First-principles data

Compound; Space group; Case; Theory; Remark; Result
α-quartz SiO₂; -; V_{O}, charge +1, spin 1/2, about C1 symmetry, nucleus: O with 2 Si at 1.61 to 1.62 Å, 1.62 Å from the atom with the most spin, the 3rd highest in isotropic coupling's size of 3 such; r2SCAN on HSE06 geometries; this charge is never the stable one; "¹⁷O quadrupole coupling constant -4.91 MHz; Voronoi atomic spin population ρ 0.076 electrons"
monoclinic HfO2; P21/c; As on Hf's site, charge 0, spin 1/2, about C1 symmetry, nucleus: O with 3 Hf at 2.09 to 2.20 Å and 1 As at 2.40 Å, 2.4 Å from the atom with the most spin; r2SCAN on HSE06 geometries; this charge is never the stable one; "¹⁷O quadrupole coupling constant -1.98 MHz; Voronoi atomic spin population ρ 0.064 electrons"
monoclinic ZnGaInO₄; P2/m, No. 10; Co_{Ga}, Ga and Zn ordered in rows, charge +1, spin 3/2, about Cs symmetry, nucleus: O with 1 Co at 1.86 Å, 2 Zn at 2.01 Å and 1 Ga at 2.16 Å, 1.86 Å from the atom with the most spin; DD-PBE0 on HSE06 geometries; "the ground state is unsure; the sign means little, as η is near 1"; ¹⁷O quadrupole coupling constant -4.60 MHz
α-Al₂O₃; R-3c, No. 167; Nᵢ, charge +2, spin 1/2, about C1 symmetry, nucleus: O with 1 N at 1.37 Å and 3 Al at 1.97 to 2.15 Å, 1.37 Å from the atom with the most spin; r2SCAN on HSE06 geometries; a lower, rearranged state exists; "¹⁷O quadrupole coupling constant -12.4 MHz; Voronoi atomic spin population ρ 0.074 electrons"